Simulation summary

At the LAK on r2SCAN geometries level, a Zn atom (neighbours O at 1.90, 1.94 and 1.99 Å; H at 1.75 Å; nearest metal Zn at 2.83 Å; 1.75 Å from the defect) at an O vacancy holding one H (charge 0; as H on metal; the missing O was bonded to 1 In and 2 Zn; nearest metals Zn at 1.8 Å, Zn at 1.9 Å, In at 2.5 Å, Zn at 2.8 Å and In at 3.0 Å) in amorphous indium gallium zinc oxide with an atomic ratio of In:Ga:Zn = 1:1:4 (remark: a learned potential made the glass; this form is never the stable one in HSE06) shows a net s spin on the atom (in its PAW sphere) of 0.002 electrons, a net p spin on the atom (in its PAW sphere) of 0.004 electrons and a net d spin on the atom (in its PAW sphere) of 0.006 electrons.
At the r²SCAN level, a Ga atom (neighbours O at 1.86, 1.88 and 1.95 Å; nearest metal Zn at 2.93 Å; 1.71 Å from the defect) with the most spin in its sphere at an O vacancy with one H 2.1 Å away (charge 0; as H on metal; the missing O was bonded to 1 Ga and 3 Zn; the metals nearest to the vacant site are Ga at 1.7 Å, Zn at 2.1 Å, Zn at 2.4 Å, Zn at 2.4 Å and Zn at 3.3 Å) in amorphous Ga-Zn mixed oxide with a molar Ga-to-Zn ratio of 1:2 (remark: a learned potential made the glass; it may ionize in a larger cell; this form is never the stable one in HSE06) shows a net s spin on the atom (in its PAW sphere) of 0.141 electrons, a net p spin on the atom (in its PAW sphere) of 0.096 electrons and a net d spin on the atom (in its PAW sphere) of 0.003 electrons.
At the r²SCAN level, an In atom (neighbours O at 2.05, 2.10, 2.13, 2.18 and 2.19 Å; nearest metal Zn at 2.99 Å; 4.66 Å from the defect) at an O vacancy holding one H (charge 0; as H on metal; the missing O was bonded to 2 In and 1 Ga; nearest metals Ga at 1.9 Å, In at 2.3 Å, In at 2.4 Å, In at 2.9 Å and Ga at 3.2 Å) in low-density non-crystalline InGaZnO4 (mass density 5.24 g/cm³) (remark: a learned potential made the glass; this form is never the stable one in HSE06) shows a net s spin on the atom (in its PAW sphere) of 0.004 electrons, a net p spin on the atom (in its PAW sphere) of 0.001 electrons and a net d spin on the atom (in its PAW sphere) of 0.000 electrons.
According to LAK on r2SCAN geometries, an H atom (neighbours Zn at 1.69 Å (which has 3 O), Zn at 1.75 Å (4 O); nearest O at 2.57 and 2.82 Å) at an O vacancy with one H 4.7 Å away (charge 0; as H on metal; the missing O was bonded to 1 In and 2 Zn; the metals nearest to the vacant site are In at 1.6 Å, Zn at 2.2 Å, Zn at 2.4 Å, Zn at 3.1 Å and Ga at 3.4 Å) in amorphous indium gallium zinc oxide with an atomic ratio of In:Ga:Zn = 1:1:2 (remark: a learned potential made the glass; it may ionize in a larger cell; this form is never the stable one in HSE06) has a net s spin on the atom (in its PAW sphere) of 0.003 electrons.
At the LAK on r2SCAN geometries level, an In atom (neighbours O at 2.06, 2.13 and 2.19 Å; nearest metal Ga at 3.12 Å; 2.06 Å from the defect) with the most spin in its sphere at an O vacancy (charge +1; the missing O was bonded to 1 In and 2 Ga; nearest metals In at 2.1 Å, Ga at 2.2 Å, Ga at 2.4 Å, Ga at 2.8 Å and Ga at 2.8 Å) in amorphous In-Ga mixed oxide with a molar In-to-Ga ratio of 1:5 (remark: a learned potential made the glass; this form is never the stable one in HSE06) shows a net s spin on the atom (in its PAW sphere) of 0.218 electrons, a net p spin on the atom (in its PAW sphere) of 0.082 electrons and a net d spin on the atom (in its PAW sphere) of 0.000 electrons.
At the LAK on r2SCAN geometries level, an O atom (neighbours Zn at 2.00 Å (which has 4 O), Zn at 2.02 Å (4 O), In at 2.20 Å (5 O), Zn at 2.20 Å (5 O); 3.04 Å from the defect) at an O vacancy holding one H (charge 0; as H on metal; the missing O was bonded to 1 In and 3 Zn; nearest metals Zn at 1.6 Å, In at 2.1 Å, Zn at 2.1 Å, Zn at 2.1 Å and Zn at 3.1 Å) in amorphous In-Zn oxide (In:Zn = 1:3) (remark: a learned potential made the glass; it may ionize in a larger cell; this form is never the stable one in HSE06) shows a net s spin on the atom (in its PAW sphere) of 0.006 electrons and a net p spin on the atom (in its PAW sphere) of 0.063 electrons.
At the HSE06 on r2SCAN geometries level, a Ga atom (neighbours O at 1.83 and 1.91 Å; H at 1.56 Å; nearest metal Ga at 2.70 Å; 1.12 Å from the defect) at an O vacancy with one H 2.1 Å away (charge 0; as H on metal; the missing O was bonded to 3 Ga; the metals nearest to the vacant site are Ga at 1.1 Å, Ga at 1.8 Å, Ga at 3.0 Å, Ga at 3.5 Å and Ga at 3.7 Å) in Ga2O3 (amorphous) (remark: a learned potential made the glass; this form is never the stable one in HSE06) shows a net s spin on the atom (in its PAW sphere) of 0.007 electrons, a net p spin on the atom (in its PAW sphere) of 0.115 electrons and a net d spin on the atom (in its PAW sphere) of 0.020 electrons.
At the LAK on r2SCAN geometries level, a Zn atom (neighbours O at 1.94, 1.97, 1.98, 2.16 and 2.37 Å; nearest metal Zn at 2.91 Å; 4.36 Å from the defect) at an O vacancy holding one H (charge 0; as H on metal; the missing O was bonded to 1 In, 1 Ga and 2 Zn; nearest metals Ga at 1.9 Å, Zn at 2.0 Å, Zn at 2.3 Å, In at 2.8 Å and Ga at 3.6 Å) in amorphous In-Ga-Zn oxide (In:Ga:Zn = 1:3:6) (remark: a learned potential made the glass; it may ionize in a larger cell; this form is never the stable one in HSE06) shows a net s spin on the atom (in its PAW sphere) of 0.005 electrons, a net p spin on the atom (in its PAW sphere) of 0.005 electrons and a net d spin on the atom (in its PAW sphere) of 0.002 electrons.
According to HSE06 on r2SCAN geometries, a Ga atom (neighbours O at 1.79, 1.83 and 1.84 Å; nearest metal Ga at 2.75 Å; 2.03 Å from the defect) at an O vacancy holding one H (charge 0; as H on metal; the missing O was bonded to 1 In and 2 Ga; nearest metals Ga at 2.0 Å, Ga at 2.3 Å, In at 2.4 Å, In at 2.7 Å and In at 3.5 Å) in amorphous In-Ga mixed oxide with a molar In-to-Ga ratio of 1:1 (remark: a learned potential made the glass; this form is never the stable one in HSE06) has a net s spin on the atom (in its PAW sphere) of 0.036 electrons, a net p spin on the atom (in its PAW sphere) of 0.071 electrons and a net d spin on the atom (in its PAW sphere) of 0.019 electrons.
According to r²SCAN, a Ga atom (neighbours O at 1.81, 1.85 and 1.92 Å; nearest metal Zn at 3.00 Å; 2.37 Å from the defect) with the most spin in its sphere at an O vacancy holding one H (charge 0; as H on metal; the missing O was bonded to 1 In and 2 Ga; nearest metals Ga at 1.7 Å, In at 2.2 Å, Ga at 2.4 Å, Ga at 3.4 Å and Ga at 3.8 Å) in amorphous indium gallium zinc oxide with an atomic ratio of In:Ga:Zn = 2:3:1 (remark: a learned potential made the glass; this form is never the stable one in HSE06) has a net s spin on the atom (in its PAW sphere) of 0.087 electrons, a net p spin on the atom (in its PAW sphere) of 0.096 electrons and a net d spin on the atom (in its PAW sphere) of 0.012 electrons.
At the HSE06 on r2SCAN geometries level, an O atom (neighbours Ga at 1.85 Å (which has 5 O), Zn at 2.06 Å (5 O), In at 2.11 Å (4 O), In at 2.20 Å (6 O); 3.53 Å from the defect) at an O vacancy holding one H (charge 0; as H on metal; the missing O was bonded to 3 In; nearest metals In at 2.0 Å, In at 2.1 Å, In at 2.1 Å, Ga at 3.5 Å and In at 3.8 Å) in amorphous indium gallium zinc oxide with an atomic ratio of In:Ga:Zn = 3:1:1 (remark: a learned potential made the glass; it may ionize in a larger cell; this form is never the stable one in HSE06) shows a net s spin on the atom (in its PAW sphere) of 0.013 electrons and a net p spin on the atom (in its PAW sphere) of 0.075 electrons.
At the r²SCAN level, a Zn atom (neighbours O at 1.88, 1.93 and 2.01 Å; nearest metal In at 2.66 Å; 1.86 Å from the defect) at an O vacancy holding one H (charge 0; as H on metal; the missing O was bonded to 2 In and 1 Zn; nearest metals Zn at 1.9 Å, In at 1.9 Å, In at 2.9 Å, In at 2.9 Å and Ga at 3.2 Å) in amorphous In-Ga-Zn oxide (In:Ga:Zn = 4:2:3) (remark: a learned potential made the glass; this form is never the stable one in HSE06) shows a net s spin on the atom (in its PAW sphere) of 0.040 electrons, a net p spin on the atom (in its PAW sphere) of 0.060 electrons and a net d spin on the atom (in its PAW sphere) of 0.017 electrons.
At the LAK on r2SCAN geometries level, an O atom (neighbours Zn at 1.99 Å (which has 4 O), Zn at 2.01 Å (4 O), In at 2.01 Å (3 O); 3.89 Å from the defect) at an O vacancy holding one H (charge 0; as H on metal; the missing O was bonded to 1 In and 2 Zn; nearest metals Zn at 1.6 Å, In at 2.1 Å, Zn at 2.3 Å, In at 2.9 Å and Zn at 3.4 Å) in amorphous In-Zn oxide (In:Zn = 1:1) (remark: a learned potential made the glass; this form is never the stable one in HSE06) shows a net s spin on the atom (in its PAW sphere) of 0.003 electrons and a net p spin on the atom (in its PAW sphere) of 0.064 electrons.
At the r²SCAN level, an In atom (neighbours O at 2.10, 2.16, 2.19 and 2.20 Å; nearest metal In at 3.16 Å; 1.99 Å from the defect) with the most spin in its sphere at an O vacancy with one H 2.6 Å away (charge 0; as H on metal; the missing O was bonded to 3 In; the metals nearest to the vacant site are In at 2.0 Å, In at 2.1 Å, In at 2.3 Å, Zn at 3.3 Å and Zn at 3.3 Å) in amorphous In-Zn mixed oxide with a molar In-to-Zn ratio of 5:1 (remark: a learned potential made the glass; it may ionize in a larger cell; this form is never the stable one in HSE06) shows a net s spin on the atom (in its PAW sphere) of 0.108 electrons, a net p spin on the atom (in its PAW sphere) of 0.067 electrons and a net d spin on the atom (in its PAW sphere) of 0.003 electrons.
According to HSE06 on r2SCAN geometries, an H atom (neighbours Zn at 1.59 Å (which has 3 O), In at 1.86 Å (4 O); nearest O at 2.27 and 2.51 Å) at an O vacancy with one H 2.9 Å away (charge 0; as H on metal; the missing O was bonded to 3 In and 1 Zn; the metals nearest to the vacant site are In at 2.1 Å, In at 2.2 Å, Zn at 2.3 Å, In at 2.3 Å and In at 3.6 Å) in amorphous indium gallium zinc oxide with an atomic ratio of In:Ga:Zn = 4:1:1 (remark: a learned potential made the glass; it may ionize in a larger cell; this form is never the stable one in HSE06) has a net s spin on the atom (in its PAW sphere) of 0.006 electrons.
At the LAK on r2SCAN geometries level, an O atom (neighbours Ga at 1.85 Å (which has 4 O), Ga at 1.89 Å (4 O), Ga at 1.99 Å (4 O); 2.43 Å from the defect) at an O vacancy holding one H (charge 0; as H on metal; the missing O was bonded to 3 Ga; nearest metals Ga at 1.6 Å, Ga at 1.9 Å, Ga at 2.3 Å, In at 3.3 Å and In at 3.7 Å) in amorphous In-Ga mixed oxide with a molar In-to-Ga ratio of 1:2 (remark: a learned potential made the glass; it may ionize in a larger cell; this form is never the stable one in HSE06) shows a net s spin on the atom (in its PAW sphere) of 0.009 electrons and a net p spin on the atom (in its PAW sphere) of 0.039 electrons.
According to HSE06 on r2SCAN geometries, a Ga atom (neighbours O at 1.79, 1.90, 1.90 and 1.94 Å; nearest metal Ga at 3.09 Å; 4.75 Å from the defect) at an O vacancy (charge +1; the missing O was bonded to 2 Ga and 1 Zn; nearest metals Ga at 1.7 Å, Ga at 1.7 Å, Zn at 2.1 Å, Zn at 3.6 Å and Zn at 3.8 Å) in amorphous Ga-Zn oxide (Ga:Zn = 2:1) (remark: a learned potential made the glass; this form is never the stable one in HSE06) has a net s spin on the atom (in its PAW sphere) of 0.001 electrons, a net p spin on the atom (in its PAW sphere) of 0.002 electrons and a net d spin on the atom (in its PAW sphere) of 0.000 electrons.
At the HSE06 on r2SCAN geometries level, an In atom (neighbours O at 1.99, 2.20, 2.21 and 2.59 Å; H at 2.07 Å; nearest metal Ga at 3.02 Å; 1.75 Å from the defect) with the most spin in its sphere at an O vacancy holding one H (charge 0; as H on metal; the missing O was bonded to 2 In and 2 Ga; nearest metals In at 1.8 Å, Ga at 2.1 Å, In at 2.5 Å, Ga at 2.9 Å and In at 3.0 Å) in amorphous In-Ga mixed oxide with a molar In-to-Ga ratio of 2:1 (remark: a learned potential made the glass; it may ionize in a larger cell; this form is never the stable one in HSE06) shows a net s spin on the atom (in its PAW sphere) of 0.117 electrons, a net p spin on the atom (in its PAW sphere) of 0.070 electrons and a net d spin on the atom (in its PAW sphere) of 0.010 electrons.
At the LAK on r2SCAN geometries level, an H atom (neighbours Ga at 1.60 Å (which has 3 O), In at 2.06 Å (5 O); nearest O at 2.66 and 2.69 Å) at an O vacancy holding one H (charge 0; as H on metal; the missing O was bonded to 1 In and 2 Ga; nearest metals Ga at 1.7 Å, In at 2.2 Å, Ga at 2.9 Å, Ga at 3.2 Å and Ga at 3.6 Å) in amorphous indium gallium zinc oxide with an atomic ratio of In:Ga:Zn = 1:4:1 (remark: a learned potential made the glass; it may ionize in a larger cell; this form is never the stable one in HSE06) shows a net s spin on the atom (in its PAW sphere) of 0.001 electrons.
At the HSE06 on r2SCAN geometries level, a Ga atom (neighbours O at 1.85, 1.92, 1.92, 1.94 and 2.02 Å; nearest metal Ga at 2.88 Å; 4.95 Å from the defect) at an O vacancy with one H 2.3 Å away (charge 0; as H on metal; the missing O was bonded to 3 Ga; the metals nearest to the vacant site are Ga at 1.8 Å, Ga at 2.0 Å, Ga at 2.2 Å, Ga at 3.1 Å and Zn at 3.4 Å) in amorphous Ga-Zn mixed oxide with a molar Ga-to-Zn ratio of 5:1 (remark: a learned potential made the glass; this form is never the stable one in HSE06) shows a net s spin on the atom (in its PAW sphere) of 0.003 electrons, a net p spin on the atom (in its PAW sphere) of 0.002 electrons and a net d spin on the atom (in its PAW sphere) of 0.001 electrons.
According to LAK on r2SCAN geometries, an O atom (neighbours Ga at 1.86 Å (which has 3 O), Ga at 1.90 Å (4 O), Zn at 2.07 Å (5 O), Zn at 2.46 Å (5 O); 2.83 Å from the defect) at an O vacancy holding one H (charge 0; as H on metal; the missing O was bonded to 1 Ga and 2 Zn; nearest metals Zn at 1.6 Å, Ga at 1.9 Å, Zn at 1.9 Å, Zn at 3.1 Å and Zn at 3.5 Å) in amorphous Ga-Zn oxide (Ga:Zn = 1:5) (remark: a learned potential made the glass; it may ionize in a larger cell; this form is never the stable one in HSE06) has a net s spin on the atom (in its PAW sphere) of 0.007 electrons and a net p spin on the atom (in its PAW sphere) of 0.067 electrons.
At the LAK on r2SCAN geometries level, an H atom (neighbours Zn at 1.80 Å (which has 4 O), In at 1.97 Å (5 O), In at 2.34 Å (5 O); nearest O at 2.27 and 2.35 Å) at an O vacancy holding one H (charge 0; as H on metal; the missing O was bonded to 1 In, 2 Ga and 1 Zn; nearest metals Ga at 1.8 Å, In at 1.9 Å, Zn at 2.6 Å, Ga at 2.6 Å and In at 3.6 Å) in amorphous indium gallium zinc oxide with an atomic ratio of In:Ga:Zn = 1:2:1 (remark: a learned potential made the glass; this form is never the stable one in HSE06) shows a net s spin on the atom (in its PAW sphere) of 0.026 electrons.
At the HSE06 on r2SCAN geometries level, an O atom (neighbours Zn at 1.98 Å (which has 4 O), In at 2.11 Å (6 O), In at 2.14 Å (3 O); 3.4 Å from the defect) at an O vacancy holding one H (charge 0; as H on metal; the missing O was bonded to 2 In and 1 Ga; nearest metals Ga at 1.6 Å, In at 1.7 Å, Ga at 3.3 Å, In at 3.4 Å and Zn at 3.5 Å) in amorphous indium gallium zinc oxide with an atomic ratio of In:Ga:Zn = 2:1:2 (remark: a learned potential made the glass; it may ionize in a larger cell; this form is never the stable one in HSE06) shows a net s spin on the atom (in its PAW sphere) of 0.005 electrons and a net p spin on the atom (in its PAW sphere) of 0.067 electrons.
According to HSE06 on r2SCAN geometries, a Ga atom (neighbours O at 1.85, 1.86 and 1.88 Å; nearest metal Ga at 3.09 Å; 1.72 Å from the defect) with the most spin in its sphere at an O vacancy with one H 2.2 Å away (charge 0; as H on metal; the missing O was bonded to 2 In and 1 Ga; the metals nearest to the vacant site are Ga at 1.7 Å, In at 2.0 Å, In at 2.4 Å, Ga at 3.4 Å and Zn at 3.5 Å) in amorphous indium gallium zinc oxide with an atomic ratio of In:Ga:Zn = 3:1:2 (remark: a learned potential made the glass; this form is never the stable one in HSE06) has a net s spin on the atom (in its PAW sphere) of 0.119 electrons, a net p spin on the atom (in its PAW sphere) of 0.112 electrons and a net d spin on the atom (in its PAW sphere) of 0.006 electrons.
According to r²SCAN, an O atom (neighbours In at 2.13 Å (which has 4 O), In at 2.14 Å (5 O), In at 2.19 Å (6 O), In at 2.23 Å (6 O); 3.53 Å from the defect) at an O vacancy holding one H (charge 0; as H on metal; the missing O was bonded to 2 In and 1 Zn; nearest metals In at 2.1 Å, In at 2.2 Å, Zn at 2.8 Å, In at 3.5 Å and Zn at 3.7 Å) in amorphous In-Zn oxide (In:Zn = 2:1) (remark: a learned potential made the glass; it may ionize in a larger cell; this form is never the stable one in HSE06) has a net s spin on the atom (in its PAW sphere) of 0.006 electrons and a net p spin on the atom (in its PAW sphere) of 0.053 electrons.
At the HSE06 on r2SCAN geometries level, a Zn atom (neighbours O at 1.94, 1.95 and 2.04 Å; nearest metal Zn at 2.76 Å; 1.85 Å from the defect) with the most spin in its sphere at an O vacancy with one H 2.0 Å away (charge 0; as H on metal; the missing O was bonded to 4 Zn; the metals nearest to the vacant site are Zn at 1.9 Å, Zn at 1.9 Å, Zn at 2.3 Å, Zn at 2.4 Å and Zn at 3.4 Å) in amorphous In-Zn oxide (In:Zn = 1:5) (remark: a learned potential made the glass; it may ionize in a larger cell; this form is never the stable one in HSE06) shows a net s spin on the atom (in its PAW sphere) of 0.055 electrons, a net p spin on the atom (in its PAW sphere) of 0.051 electrons and a net d spin on the atom (in its PAW sphere) of 0.003 electrons.
According to LAK on r2SCAN geometries, a Ga atom (neighbours O at 1.83, 1.84 and 1.85 Å; H at 1.66 Å; nearest metal Ga at 3.05 Å; 1.66 Å from the defect) at an O vacancy holding one H (charge 0; as H on metal; the missing O was bonded to 3 Ga; nearest metals Ga at 1.6 Å, Ga at 2.0 Å, Ga at 2.1 Å, Zn at 3.2 Å and Zn at 3.3 Å) in amorphous Ga-Zn mixed oxide with a molar Ga-to-Zn ratio of 1:1 (remark: a learned potential made the glass; it may ionize in a larger cell; this form is never the stable one in HSE06) has a net s spin on the atom (in its PAW sphere) of 0.033 electrons, a net p spin on the atom (in its PAW sphere) of 0.050 electrons and a net d spin on the atom (in its PAW sphere) of 0.010 electrons.